Relaxed structures from a DFT study of a Ge vacancy near the interface of SiO2 on Si0.75Ge0.25(110) strained to Si

They can include metastable forms and reference structures, such as a clean host or a free molecule. Learned potentials proposed many of the starting structures, and made any amorphous part.

A periodic cell (Ge23H6O73Si128, charge -1, net moment 1 μB), relaxed in r2SCAN:
230
Lattice="10.8886 0 0 0 11.5491 0 -0.1192 0.8476 31.2664" pbc="T T T"
Si 1.496 4.071 0.526
Si 1.519 0.309 0.643
Si 7.962 2.149 0.644
Si 7.989 6.078 0.633
Si 2.865 6.014 0.674
Si 1.481 7.888 0.657
Si 2.752 9.866 0.74
Si 2.909 2.198 0.799
Si 8.087 9.93 0.811
Si 6.645 0.21 0.86
Si 6.717 4.126 0.853
Si 6.724 8.027 0.852
Si 0.04 0.275 2.539
Si 9.525 2.173 2.474
Si 0.045 4.095 2.466
Si 9.523 6.003 2.474
Ge 0.048 7.928 2.588
Si 9.565 9.9 2.628
Si 4.052 6.015 2.71
Si 4.019 9.88 2.733
Si 5.38 0.226 2.802
Si 4.075 2.161 2.808
Ge 5.443 4.099 2.833
Ge 5.424 7.965 2.812
Si 8.206 2.154 4.495
Si 1.325 4.123 4.506
Si 8.246 6.009 4.518
Si 1.284 0.234 4.586
Si 6.825 0.251 4.638
Si 2.715 6.008 4.619
Si 1.343 7.907 4.634
Ge 8.231 9.867 4.627
Ge 2.661 2.164 4.681
Si 6.901 4.092 4.685
Si 6.864 7.909 4.69
Ge 2.693 9.865 4.692
Ge 9.523 2.118 6.511
Ge 0.037 4.102 6.524
Si 4.137 5.994 6.525
Si 9.552 6.042 6.493
Si 0.026 0.196 6.569
Si 5.516 0.205 6.594
Ge 4.133 2.157 6.631
Si 5.531 4.095 6.594
Si 0.037 7.932 6.588
Si 5.492 7.924 6.603
Si 4.133 9.85 6.635
Si 9.57 9.841 6.61
Si 8.2 2.122 8.51
Si 1.41 4.045 8.508
Si 6.849 4.039 8.532
Ge 2.788 5.994 8.502
Ge 8.196 6.006 8.463
Si 1.403 7.939 8.528
Si 8.224 9.841 8.543
Si 6.856 11.749 8.523
Si 2.775 2.156 8.586
Si 6.817 7.953 8.556
Si 2.81 9.813 8.606
Ge 1.41 11.754 8.555
Si 9.579 2.111 10.436
Si 0.077 4.012 10.443
Ge 9.639 5.992 10.429
Si 4.096 2.12 10.524
Ge 5.497 4.051 10.501
Si 4.162 6.016 10.452
Si 5.511 7.923 10.516
Si 0.112 7.958 10.504
Si 9.597 9.831 10.471
Ge 5.489 11.73 10.491
Si 4.102 9.792 10.614
Si 0.062 11.74 10.558
Si 8.216 2.109 12.351
Si 1.423 4.025 12.38
Ge 2.767 6.004 12.366
Ge 8.244 5.957 12.416
Si 6.872 7.9 12.439
Si 6.882 11.746 12.43
Si 2.768 2.106 12.463
Si 6.855 4.011 12.465
Si 1.383 7.942 12.511
Ge 8.297 9.806 12.477
Si 1.443 11.716 12.53
Si 2.811 9.803 12.644
Ge 9.617 2.111 14.271
Si 0.099 4.04 14.312
Si 9.722 6.001 14.278
Si 5.524 11.768 14.343
Si 4.102 2.082 14.407
Si 5.462 4.018 14.375
Ge 4.137 6.007 14.378
Si 5.578 7.902 14.386
Si 9.683 9.663 14.458
Ge 0.093 11.655 14.546
Si 0.287 7.807 14.59
Si 4.254 9.804 14.639
Si 2.532 6.196 16.12
Ge 8.242 2.203 16.237
Si 1.536 4.093 16.172
Ge 8.302 5.986 16.157
Si 8.164 9.845 16.241
Si 6.877 11.797 16.24
Si 6.811 4.109 16.278
Si 6.896 7.876 16.334
Si 2.769 2.092 16.375
Si 1.205 11.844 16.717
Si 4.112 9.702 17.135
Si 1.937 9.863 17.924
Si 3.895 6.017 18.038
Si 9.756 6.163 18.005
Si 5.307 11.637 17.981
Si 0.264 4.304 18.097
Si 5.345 7.844 18.111
Si 4.2 2.154 18.24
Si 9.56 2.58 18.183
Si 5.421 4.206 18.192
Si 9.323 10.066 18.233
Si 0.017 8.329 18.309
Si 10.513 0.516 18.505
O 8.411 3.115 19.231
O 8.727 5.846 19.3
O 6.01 11.296 19.435
H 3.332 2.087 19.457
O 6.337 4.606 19.534
O 3.087 6.102 19.49
O 2.234 10.363 19.508
O 1.068 4.42 19.555
O 8.325 10.026 19.551
O 5.909 7.852 19.694
Si 7.926 4.531 19.839
O 0.196 11.845 20.059
Si 1.917 5.501 20.426
Si 7.179 10.765 20.403
Si 0.105 8.035 20.62
Si 1.24 10.796 20.728
O 1.02 6.724 21.002
H 9.646 7.795 21.152
Si 5.991 8.173 21.275
O 7.769 11.973 21.313
O 8.241 4.392 21.399
O 0.612 9.426 21.35
O 6.576 9.671 21.422
O 2.515 4.713 21.703
O 4.527 8.179 21.984
O 1.901 11.546 21.986
O 6.911 7.198 22.241
O 3.029 2.227 22.566
O 4.924 4.083 22.575
Si 3.326 3.813 22.737
Si 7.604 0.893 22.853
Si 8.71 4.703 22.885
O 6.538 2.089 22.965
O 9.169 6.253 23.046
Si 2.063 1.08 23.171
O 9.942 3.778 23.346
O 9.021 1.321 23.487
Si 8.021 7.326 23.452
Si 6.061 3.496 23.577
Si 4.39 8.369 23.587
O 8.347 8.917 23.599
O 0.681 1.752 23.677
O 7.001 11.242 23.723
O 7.371 4.423 23.776
O 3.17 9.342 23.961
Si 10.13 2.338 24.067
H 0.413 9.69 24.127
O 4.084 6.907 24.231
O 5.764 8.987 24.202
O 2.923 4.129 24.288
Si 7.172 9.782 24.344
O 2.7 11.854 24.453
O 0.797 10.03 24.94
O 5.343 3.348 25.033
O 7.753 6.915 25.027
Si 2.388 10.339 24.971
Si 3.895 3.854 25.564
O 9.943 2.542 25.674
Si 3.574 6.733 25.761
O 1.969 6.948 25.846
O 7.546 9.989 25.906
O 10.241 7.168 26.116
Si 8.752 6.517 26.25
O 8.989 4.913 26.293
O 4.002 5.279 26.336
H 6.626 0.753 26.49
O 3.278 2.715 26.515
O 2.872 10.113 26.507
O 4.317 7.895 26.589
Si 9.401 3.467 26.891
Si 0.761 7.076 26.908
Si 6.756 10.929 26.977
O 5.311 10.293 27.224
Si 4.047 9.322 27.299
O 8.106 2.82 27.625
O 8.093 7.069 27.617
O 1.387 1.335 27.797
Si 2.658 2.318 27.942
O 0.825 5.826 27.918
O 1.011 8.351 27.859
O 10.484 3.605 28.098
O 7.509 10.914 28.408
O 9.889 12.058 28.565
O 2.165 3.676 28.682
O 9.698 9.453 28.719
O 3.745 1.526 28.849
Si 0.764 4.484 28.788
O 7.396 4.974 28.936
O 3.84 8.919 28.861
Si 7.46 3.375 29.003
Si 7.415 6.575 28.989
Si 0.564 12.146 28.974
O 5.936 2.87 29.1
O 5.904 7.158 29.077
Si 0.376 9.206 29.054
O 1.136 10.637 29.131
Si 8.948 10.839 29.089
Si 4.807 2.084 29.933
Si 4.755 8.005 29.851
O 8.328 2.918 30.308
O 8.313 7.01 30.283
O 0.694 1.339 30.411
O 0.521 4.82 30.359
O 0.51 8.525 30.515
O 3.777 6.981 30.642
O 8.855 10.923 30.695
O 5.525 0.918 30.793
O 4.001 3.067 30.931
O 5.518 8.996 30.875
H 3.587 10.737 30.874
H 5.613 5.017 31.011

A periodic cell (Ge23H6O73Si128, charge -1, net moment 1 μB), relaxed in r2SCAN:
230
Lattice="10.8886 0 0 0 11.5491 0 -0.1192 0.8476 31.2664" pbc="T T T"
Si 1.498 0.32 0.627
Si 1.499 4.074 0.562
Si 7.953 6.076 0.647
Si 1.452 7.896 0.638
Si 7.924 2.155 0.665
Si 2.841 6.024 0.694
Si 2.719 9.873 0.726
Si 2.898 2.195 0.81
Si 6.699 8.036 0.846
Si 8.071 9.938 0.797
Si 6.62 0.21 0.873
Si 6.67 4.129 0.851
Si 10.876 0.283 2.509
Si 9.476 2.182 2.487
Si -0.001 4.101 2.47
Si 9.476 6.008 2.475
Ge -0.002 7.935 2.564
Si 9.515 9.906 2.63
Si 4.002 6.036 2.73
Si 3.967 9.891 2.724
Si 5.335 0.229 2.806
Si 4.036 2.164 2.822
Ge 5.383 4.112 2.822
Ge 5.378 7.983 2.801
Si 8.132 2.169 4.496
Si 1.258 4.135 4.513
Si 8.174 6.021 4.502
Si 1.209 0.245 4.558
Si 2.641 6.025 4.625
Si 1.269 7.922 4.619
Ge 8.157 9.877 4.619
Si 6.756 0.263 4.651
Ge 2.587 2.173 4.672
Si 6.827 4.107 4.675
Si 6.791 7.921 4.691
Ge 2.618 9.878 4.666
Si 10.814 0.211 6.528
Ge 9.431 2.138 6.514
Ge 10.835 4.12 6.523
Si 4.04 6.011 6.537
Si 9.461 6.058 6.471
Si 5.421 0.225 6.597
Ge 4.033 2.174 6.631
Si 5.432 4.11 6.571
Si 5.397 7.94 6.598
Si 10.829 7.95 6.561
Si 4.041 9.867 6.607
Si 9.473 9.857 6.604
Ge 8.084 6.022 8.42
Si 8.089 2.146 8.506
Si 1.28 4.066 8.528
Si 6.736 4.059 8.504
Ge 2.669 6.012 8.509
Si 1.287 7.96 8.501
Si 8.109 9.861 8.531
Ge 1.287 11.773 8.504
Si 6.747 11.774 8.535
Si 2.643 2.175 8.571
Si 6.71 7.968 8.557
Si 2.689 9.838 8.55
Ge 5.35 4.056 10.447
Ge 9.481 6.018 10.4
Si 3.947 2.146 10.509
Si 9.43 2.128 10.451
Si 10.817 4.037 10.467
Si 4.04 6.038 10.459
Si -0.035 7.971 10.457
Si 5.38 7.954 10.513
Si 3.981 9.82 10.532
Si 9.459 9.858 10.465
Ge 5.355 11.767 10.495
Si 10.815 11.773 10.49
Ge 7.997 5.98 12.319
Si 8.062 2.115 12.386
Si 6.699 4.015 12.391
Si 1.273 4.054 12.412
Ge 2.651 6.005 12.388
Si 1.28 7.958 12.414
Ge 8.103 9.858 12.448
Si 1.327 11.761 12.41
Si 2.652 2.155 12.473
Si 6.663 7.955 12.488
Si 2.663 9.839 12.508
Si 6.668 11.763 12.495
Si 9.381 6.02 14.195
Ge 9.507 2.168 14.292
Si 10.825 4.151 14.343
Si 10.767 7.868 14.28
Si 4.01 2.177 14.425
Si 5.441 4.042 14.361
Ge 4.054 5.994 14.387
Si 9.488 9.818 14.41
Ge 0.023 11.748 14.409
Si 5.267 11.732 14.446
Si 5.369 7.978 14.492
Si 3.85 9.783 14.595
Si 6.918 4.186 16.186
Ge 8.175 2.149 16.298
Si 1.275 4.139 16.319
Si 2.633 6.011 16.293
Ge 8.357 6.137 16.327
Si 0.451 6.92 16.341
Si 8.087 9.867 16.296
Si 6.731 11.778 16.282
Si 2.756 2.251 16.422
Si 6.731 7.957 16.433
Si 1.389 11.906 16.4
Si 2.495 9.872 16.732
Si 0.641 8.593 17.869
Si 5.66 4.247 18.125
Si 9.568 9.975 18.099
Si 9.602 2.171 18.246
Si 4.064 5.984 18.16
Si 4.293 2.296 18.296
Si -0.051 4.127 18.294
Si 0.004 11.841 18.276
Si 5.505 11.805 18.279
Si 5.291 7.96 18.396
Si 4.009 10.018 18.538
O 9.476 4.96 18.829
O 6.791 4.517 19.331
H 3.445 2.353 19.528
O 8.564 2.568 19.494
O 1.037 4.319 19.516
O 8.725 10.002 19.548
O 6.617 11.665 19.497
O 3.28 5.739 19.588
O 0.914 11.64 19.647
Si 8.324 4.17 19.705
O 6.121 7.625 19.816
O 3.157 10.277 19.956
Si 0.471 7.986 20.154
Si 1.964 5.312 20.394
H 9.908 7.784 20.35
Si 7.605 10.785 20.414
Si 1.735 10.668 20.646
O 1.171 6.66 20.79
O 0.931 9.304 21.012
O 8.611 4.529 21.236
Si 6.174 8.184 21.32
O 6.784 9.679 21.269
O 8.244 11.815 21.495
O 2.406 4.546 21.743
O 4.697 8.277 22.001
O 1.847 11.439 22.06
O 7.034 7.234 22.334
O 4.93 3.965 22.445
O 3.078 2.095 22.559
Si 3.343 3.687 22.704
O 6.697 2.065 22.808
Si 8.829 4.745 22.795
Si 7.757 0.85 22.918
O 9.291 6.286 23.072
Si 2.066 1.009 23.197
Si 6.135 3.454 23.415
O 9.964 3.766 23.383
O 7.391 4.468 23.52
Si 8.143 7.341 23.525
Si 4.489 8.391 23.6
O 0.717 1.758 23.682
O 8.441 8.94 23.694
O 7.01 11.234 23.73
O 9.046 1.315 23.754
O 3.255 9.353 23.958
Si 10.197 2.361 24.154
O 4.142 6.916 24.197
H 0.434 9.647 24.168
O 3.009 4.036 24.259
O 5.846 8.983 24.276
Si 7.24 9.801 24.406
O 2.677 11.819 24.509
O 5.462 3.311 24.903
O 0.857 9.902 24.992
Si 2.43 10.285 24.995
O 7.822 6.887 25.067
Si 4.026 3.8 25.504
Si 3.651 6.697 25.73
O 10.098 2.595 25.759
O 2.044 6.902 25.86
O 7.605 10.06 25.959
O 10.297 7.131 26.124
O 9.006 4.895 26.347
O 4.124 5.238 26.254
Si 8.807 6.498 26.297
H 6.522 0.758 26.522
O 3.434 2.685 26.505
O 2.938 10.064 26.52
O 4.389 7.845 26.584
Si 0.823 7.064 26.907
Si 9.453 3.467 26.958
Si 6.757 10.953 27.025
Si 4.094 9.257 27.314
O 5.37 10.211 27.305
O 1.434 1.353 27.75
O 8.147 2.796 27.657
O 8.14 7.07 27.654
O 1.029 8.363 27.834
Si 2.721 2.319 27.902
O 0.876 5.834 27.94
O 10.507 3.619 28.18
O 7.53 11.005 28.442
O 2.223 3.687 28.623
O 9.927 12.093 28.559
O 9.713 9.497 28.698
O 3.763 1.513 28.848
Si 0.826 4.489 28.802
O 7.42 4.961 28.939
O 3.822 8.837 28.859
Si 0.61 12.17 28.935
Si 7.474 3.361 29.021
Si 7.433 6.561 29.008
Si 0.392 9.229 29.02
O 5.945 2.867 29.115
O 5.913 7.125 29.096
O 1.165 10.654 29.093
Si 8.978 10.887 29.096
Si 4.806 2.085 29.941
Si 4.753 7.963 29.866
O 8.323 2.913 30.34
O 8.314 7 30.309
O 0.745 1.37 30.367
O 0.585 4.819 30.368
O 0.51 8.543 30.48
O 3.783 6.952 30.681
O 8.88 10.947 30.705
O 5.507 0.914 30.805
O 3.983 3.063 30.932
O 5.501 8.992 30.862
H 3.558 10.74 30.863
H 5.588 5.013 30.99

A periodic cell (Ge23H6O73Si128, charge -4), relaxed in r2SCAN:
230
Lattice="10.8886 0 0 0 11.5491 0 -0.1192 0.8476 31.2664" pbc="T T T"
Si 1.478 0.343 0.633
Si 7.928 2.18 0.649
Si 1.49 4.12 0.551
Si 7.965 6.098 0.629
Si 2.847 6.06 0.692
Si 1.448 7.923 0.656
Si 2.715 9.903 0.723
Si 2.884 2.227 0.783
Si 6.679 4.156 0.845
Si 6.703 8.052 0.849
Si 8.065 9.953 0.806
Si 6.621 0.235 0.858
Si -0.004 0.321 2.509
Si 9.484 2.219 2.466
Si 0.008 4.141 2.46
Si 9.483 6.044 2.467
Ge 0.005 7.972 2.572
Si 9.527 9.946 2.609
Si 4.015 6.065 2.722
Si 3.983 9.923 2.708
Si 5.342 0.269 2.79
Si 4.033 2.199 2.793
Ge 5.395 4.142 2.819
Ge 5.39 8.011 2.801
Si 8.16 2.208 4.487
Si 1.269 4.182 4.507
Si 8.203 6.061 4.517
Si 1.224 0.291 4.556
Si 6.781 0.304 4.631
Si 2.658 6.065 4.621
Si 1.284 7.961 4.627
Ge 8.189 9.917 4.608
Ge 2.605 2.22 4.661
Si 6.852 4.146 4.673
Si 6.819 7.962 4.687
Ge 2.637 9.921 4.654
Si 10.852 0.258 6.537
Ge 9.462 2.18 6.514
Ge -0.023 4.164 6.528
Si 4.075 6.06 6.528
Si 9.492 6.104 6.497
Si 5.458 0.273 6.586
Ge 4.072 2.225 6.616
Si 5.471 4.164 6.576
Si 5.433 7.989 6.596
Si 10.859 7.999 6.574
Si 4.074 9.916 6.589
Si 9.499 9.906 6.603
Ge 1.329 0.286 8.515
Si 6.783 0.273 8.527
Si 8.123 2.199 8.506
Si 1.335 4.12 8.517
Si 6.774 4.118 8.517
Ge 2.714 6.071 8.505
Ge 8.129 6.08 8.464
Si 1.326 8.018 8.51
Si 2.734 9.895 8.533
Si 8.161 9.917 8.533
Si 2.707 2.23 8.568
Si 6.751 8.029 8.553
Si 9.489 2.187 10.437
Si -0.022 4.098 10.445
Si 4.021 2.203 10.51
Ge 5.413 4.141 10.488
Si 4.083 6.115 10.467
Ge 9.549 6.091 10.454
Si 5.447 8.011 10.524
Si 0.008 8.065 10.469
Si 4.036 9.878 10.506
Si 9.459 9.916 10.496
Si -0.041 11.809 10.495
Ge 5.436 11.814 10.522
Si 2.649 2.176 12.417
Si 8.137 2.171 12.375
Si 1.321 4.127 12.386
Si 6.807 4.102 12.43
Ge 2.639 6.123 12.369
Ge 8.127 6.09 12.44
Si 6.815 8.094 12.45
Si 2.669 9.926 12.43
Si 6.878 11.735 12.448
Si 1.225 8.071 12.496
Si 1.276 11.818 12.467
Ge 8.446 9.866 12.701
Ge 9.632 2.113 14.246
Si 4.067 2.162 14.305
Si 5.403 4.09 14.319
Si -0.051 4.186 14.299
Ge 4.098 6.109 14.332
Si 9.604 6.219 14.318
Si 5.449 11.814 14.33
Si 5.453 8.062 14.392
Si 10.618 8.374 14.357
Si 4.022 9.928 14.388
Ge 10.637 11.352 14.352
Si 1.46 4.126 16.114
Si 8.273 9.877 16.051
Si 2.74 2.153 16.239
Ge 8.196 2.172 16.208
Si 6.771 4.102 16.219
Si 2.658 6.118 16.231
Ge 8.07 6.097 16.163
Si 1.223 8.026 16.242
Si 6.833 11.732 16.239
Si 1.28 11.849 16.242
Si 6.748 8.115 16.382
Si 2.646 9.92 16.353
Si 0.169 4.199 18.013
Si 9.522 5.968 18.011
Si 9.652 2.324 18.117
Si 4.016 6.007 18.142
Si 9.341 9.985 18.092
Si 5.455 11.781 18.149
Si 4.126 2.185 18.159
Si 5.443 4.127 18.156
Si 10.672 8.021 18.155
Si -0.056 11.802 18.196
Si 5.272 7.963 18.299
Si 3.965 9.979 18.335
H 3.238 2.202 19.368
O 8.639 2.768 19.372
O 8.645 5.529 19.368
O 6.387 4.154 19.541
O 1.007 4.342 19.47
O 6.398 11.718 19.53
O 3.133 5.938 19.552
O 8.558 10.116 19.583
O 0.794 11.608 19.629
O 3.087 10.276 19.746
O 6.093 7.689 19.76
Si 7.965 4.15 19.873
Si 1.89 5.348 20.372
Si 0.26 7.937 20.428
Si 7.421 10.862 20.42
Si 1.721 10.652 20.532
O 1.021 6.581 20.961
O 1.018 9.27 21.012
H 9.833 7.931 21.11
Si 6.113 8.205 21.267
O 6.658 9.726 21.316
O 8.213 4.133 21.466
O 8.059 11.904 21.505
O 2.446 4.533 21.667
O 1.917 11.449 21.949
O 4.637 8.224 21.976
O 6.977 7.227 22.273
O 3.065 2.117 22.583
O 4.92 3.997 22.56
Si 3.319 3.711 22.702
Si 8.697 4.606 22.897
Si 7.668 0.841 22.979
O 6.571 2.019 23.003
O 9.178 6.159 23.003
Si 2.055 0.982 23.123
O 9.938 3.721 23.424
Si 8.098 7.286 23.446
O 0.674 1.678 23.633
Si 6.062 3.433 23.572
Si 4.463 8.343 23.57
O 8.429 8.881 23.635
O 8.992 1.283 23.782
O 7.351 4.385 23.808
O 6.995 11.176 23.784
O 3.242 9.311 23.955
H 0.425 9.612 24.085
Si 10.178 2.301 24.156
O 2.913 4.074 24.249
O 4.114 6.878 24.196
O 5.829 8.915 24.246
Si 7.231 9.716 24.381
O 2.652 11.784 24.446
O 0.82 9.88 24.918
Si 2.396 10.263 24.949
O 5.325 3.292 25.024
O 7.806 6.87 25.016
Si 3.877 3.816 25.53
Si 3.588 6.711 25.721
O 10.104 2.558 25.768
O 1.987 6.959 25.812
O 7.606 9.928 25.945
O 10.258 7.159 26.108
O 9.029 4.896 26.319
O 3.987 5.248 26.291
Si 8.778 6.495 26.259
O 3.25 2.698 26.498
O 2.867 10.058 26.491
H 6.67 12.258 26.454
O 4.338 7.855 26.571
Si 9.444 3.462 26.941
Si 0.785 7.072 26.885
Si 6.777 10.892 26.964
O 5.315 10.269 27.157
Si 4.061 9.288 27.27
O 8.12 2.811 27.622
O 8.095 7.062 27.608
O 1.363 1.341 27.776
Si 2.641 2.311 27.932
O 0.865 5.8 27.862
O 1.01 8.338 27.85
O 10.47 3.624 28.186
O 7.485 10.895 28.413
O 9.865 12.052 28.539
O 2.169 3.672 28.675
O 9.69 9.453 28.693
O 3.733 1.517 28.828
Si 0.787 4.505 28.804
O 3.849 8.915 28.832
O 7.367 4.973 28.89
Si 7.439 3.375 28.989
Si 7.399 6.573 28.979
Si 0.368 9.207 29.037
Si 0.54 12.152 28.956
O 5.912 2.868 29.057
O 5.887 7.159 29.058
O 1.119 10.643 29.089
Si 8.933 10.833 29.084
Si 4.75 8.012 29.85
Si 4.787 2.095 29.917
O 8.291 2.936 30.301
O 8.291 7.01 30.266
O 0.674 1.356 30.377
O 0.554 4.898 30.35
O 0.503 8.534 30.491
O 3.758 7.011 30.643
O 8.839 10.925 30.68
O 5.511 0.937 30.774
O 5.519 9.021 30.843
H 3.526 10.769 30.835
O 3.969 3.083 30.895
H 5.6 5.045 30.979

A periodic cell (Ge23H6O73Si128, charge -4), relaxed in r2SCAN:
230
Lattice="10.8886 0 0 0 11.5491 0 -0.1192 0.8476 31.2664" pbc="T T T"
Si 1.49 0.327 0.644
Si 7.94 2.159 0.646
Si 1.494 4.097 0.551
Si 7.97 6.079 0.635
Si 2.857 6.036 0.697
Si 1.465 7.903 0.669
Si 2.727 9.886 0.735
Si 2.893 2.208 0.783
Si 6.691 4.134 0.847
Si 8.069 9.931 0.819
Si 6.632 0.219 0.853
Si 6.709 8.032 0.858
Si 0.014 0.307 2.517
Si 9.494 2.197 2.457
Si 0.022 4.113 2.451
Si 9.494 6.019 2.476
Ge 0.016 7.951 2.586
Si 9.539 9.93 2.628
Si 4.032 6.044 2.722
Si 3.997 9.91 2.717
Si 5.365 0.251 2.792
Si 4.051 2.179 2.788
Ge 5.416 4.12 2.825
Ge 5.401 7.994 2.815
Si 8.188 2.186 4.482
Si 1.29 4.166 4.49
Si 8.217 6.041 4.524
Si 1.244 0.27 4.556
Si 6.801 0.289 4.632
Si 2.679 6.044 4.62
Si 1.311 7.939 4.636
Ge 8.2 9.899 4.632
Ge 2.624 2.201 4.655
Si 6.881 4.123 4.674
Si 6.841 7.938 4.695
Ge 2.653 9.902 4.663
Si -0.007 0.24 6.54
Ge 9.494 2.173 6.513
Ge 0.017 4.157 6.522
Si 4.102 6.039 6.519
Si 9.515 6.088 6.501
Si 5.484 0.255 6.588
Ge 4.093 2.211 6.618
Si 5.5 4.142 6.577
Si 0.003 7.972 6.585
Si 5.459 7.97 6.597
Si 4.102 9.897 6.592
Si 9.535 9.886 6.609
Ge 1.367 0.268 8.512
Si 6.821 0.267 8.522
Si 8.16 2.19 8.506
Si 1.363 4.104 8.518
Si 6.805 4.101 8.518
Ge 2.748 6.049 8.5
Ge 8.163 6.059 8.478
Si 1.36 7.996 8.526
Si 2.767 9.873 8.539
Si 8.178 9.898 8.535
Si 2.732 2.216 8.577
Si 6.782 8.008 8.552
Si 9.523 2.194 10.431
Si 4.054 2.194 10.508
Si 0.025 4.091 10.454
Ge 5.46 4.126 10.487
Si 4.115 6.085 10.457
Ge 9.577 6.074 10.468
Si 0.068 8.027 10.508
Si 5.472 7.99 10.513
Si 4.067 9.863 10.509
Si 9.545 9.896 10.471
Si -0.004 11.822 10.487
Ge 5.46 11.803 10.495
Si 8.159 2.194 12.35
Si 2.709 2.186 12.434
Si 1.354 4.111 12.401
Si 6.827 4.117 12.448
Ge 2.716 6.079 12.374
Si 1.375 11.797 12.411
Ge 8.199 6.078 12.488
Si 1.324 8.015 12.521
Si 6.779 8.002 12.485
Si 2.741 9.887 12.46
Ge 8.266 9.868 12.499
Si 6.844 11.813 12.457
Si 4.093 2.182 14.347
Ge 9.548 2.206 14.275
Si 5.426 4.114 14.341
Si 0.016 4.156 14.34
Si 5.439 11.809 14.348
Ge 4.049 6.086 14.417
Si 9.684 6.172 14.38
Si 5.404 8.051 14.409
Ge 0.034 11.76 14.408
Si 9.679 9.717 14.485
Si 4.001 9.943 14.475
Si 0.404 7.915 14.726
Si 2.401 6.33 16.148
Si 6.779 4.141 16.246
Si 1.493 4.18 16.169
Ge 8.158 6.091 16.235
Si 2.751 2.199 16.275
Ge 8.187 2.198 16.274
Si 2.467 9.714 16.304
Si 8.15 9.88 16.287
Si 6.789 11.793 16.271
Si 6.711 8.022 16.378
Si 1.406 11.824 16.371
Si 3.874 6.073 18.036
Si 0.164 4.241 18.061
Si 5.387 4.201 18.143
Si 9.573 6.068 18.134
Si 4.136 2.215 18.178
Si 9.655 2.355 18.17
Si -0.011 8.005 18.192
Si 9.465 9.884 18.214
Si 5.389 11.767 18.175
Si 5.225 7.967 18.291
Si 3.873 9.964 18.254
Si -0.065 11.812 18.252
H 3.244 2.217 19.383
O 8.57 2.802 19.36
O 8.623 5.56 19.425
O 6.334 4.237 19.526
O 1.014 4.338 19.513
O 3.084 5.992 19.503
O 6.341 11.678 19.544
O 8.514 10.112 19.578
O 3.046 10.242 19.701
O 0.797 11.637 19.672
O 6.029 7.671 19.755
Si 7.909 4.188 19.884
Si 1.884 5.391 20.384
Si 7.381 10.839 20.433
Si 0.197 7.944 20.486
Si 1.716 10.634 20.544
O 0.998 6.588 21.008
O 0.984 9.287 21.056
H 9.844 7.951 21.302
Si 6.087 8.172 21.268
O 6.638 9.691 21.322
O 8.125 4.114 21.483
O 8.019 11.889 21.506
O 2.508 4.58 21.655
O 1.979 11.442 21.945
O 4.62 8.196 21.99
O 6.968 7.198 22.264
O 3.06 2.138 22.575
O 4.942 3.988 22.584
Si 3.334 3.729 22.703
Si 8.676 4.569 22.9
Si 7.658 0.811 22.994
O 6.559 1.985 23.044
O 9.163 6.117 23.003
Si 2.078 0.979 23.119
O 9.93 3.675 23.378
Si 8.096 7.26 23.435
O 0.68 1.648 23.625
Si 6.063 3.407 23.607
Si 4.458 8.322 23.584
O 8.424 8.854 23.629
O 8.999 1.242 23.775
O 6.994 11.142 23.798
O 7.365 4.338 23.856
O 3.249 9.303 23.973
Si 10.18 2.27 24.139
H 0.452 9.614 24.074
O 2.915 4.081 24.25
O 4.106 6.86 24.211
O 5.83 8.883 24.255
Si 7.233 9.681 24.391
O 2.68 11.789 24.445
O 0.829 9.902 24.909
O 7.808 6.853 25.011
Si 2.408 10.271 24.954
O 5.313 3.275 25.052
Si 3.862 3.807 25.54
O 10.102 2.55 25.749
Si 3.578 6.697 25.735
O 1.977 6.948 25.816
O 7.612 9.89 25.955
O 10.254 7.159 26.12
O 9.041 4.888 26.318
O 3.973 5.235 26.31
Si 8.777 6.485 26.258
O 3.221 2.686 26.494
O 2.871 10.062 26.501
H 6.703 12.228 26.469
O 4.324 7.844 26.584
Si 9.451 3.449 26.93
Si 0.781 7.06 26.894
Si 6.79 10.859 26.975
O 5.322 10.253 27.161
Si 4.06 9.281 27.278
O 8.127 2.801 27.616
O 8.09 7.045 27.608
O 1.361 1.32 27.791
Si 2.637 2.293 27.937
O 0.862 5.784 27.867
O 1.021 8.321 27.864
O 10.478 3.603 28.177
O 7.492 10.852 28.429
O 9.866 12.024 28.555
O 2.171 3.654 28.684
O 9.699 9.423 28.711
O 3.74 1.504 28.822
Si 0.787 4.488 28.805
O 3.854 8.91 28.843
O 7.37 4.957 28.898
Si 7.45 3.358 28.987
Si 7.402 6.557 28.984
Si 0.541 12.13 28.971
O 5.925 2.844 29.056
O 5.891 7.147 29.066
Si 0.378 9.185 29.053
O 1.124 10.623 29.108
Si 8.94 10.802 29.1
Si 4.795 2.076 29.915
Si 4.752 7.999 29.855
O 8.305 2.919 30.297
O 8.295 6.995 30.272
O 0.672 1.334 30.393
O 0.554 4.882 30.351
O 0.513 8.513 30.509
O 3.759 6.993 30.643
O 8.852 10.894 30.698
O 5.514 0.916 30.774
O 3.98 3.065 30.893
O 5.518 9 30.859
H 3.543 10.752 30.851
H 5.601 5.032 30.99
